Simulation summary

trigonal BiFeSbO₆ in P-3; r2SCAN+U; net magnetization: 0.00 Bohr magnetons per atom
rhombohedral CdMnIn₂Cl₆ in R-3; r2SCAN+U+rVV10; net magnetization: 0.00 Bohr magnetons per atom
tetragonal MgFePd₂ in P4/mmm; r2SCAN meta-GGA; net magnetization: 0.00 Bohr magnetons per atom
ScHf2Ni9 in P4/mmm; r2SCAN meta-GGA; net magnetization: 0.01 Bohr magnetons per atom
trigonal Ba₃YbNb₂O₉ in P-3m1; r2SCAN meta-GGA; net magnetization: 0.00 Bohr magnetons per atom
orthorhombic La₂CoPt in Amm2; r2SCAN meta-GGA; net magnetization: 0.00 Bohr magnetons per atom
orthorhombic Mn₂Pt₅Ge in Pbam; r2SCAN meta-GGA; net magnetization: 0.00 Bohr magnetons per atom
triclinic RhSnF₆ in P-1; r2SCAN meta-GGA; net magnetization: 0.12 Bohr magnetons per atom
monoclinic FeTi(PO₄)₂ in P2₁/m; r2SCAN+U; net magnetization: 0.00 Bohr magnetons per atom
rhombohedral Sr₃AgPtO₆ in R-3c; r2SCAN meta-GGA; net magnetization: 0.00 Bohr magnetons per atom
orthorhombic HfCoIn in Cmcm; r2SCAN meta-GGA; net magnetization: 0.00 Bohr magnetons per atom
tetragonal Rb₂YbNb₂O₇ in I4/mmm; r2SCAN meta-GGA; net magnetization: 0.02 Bohr magnetons per atom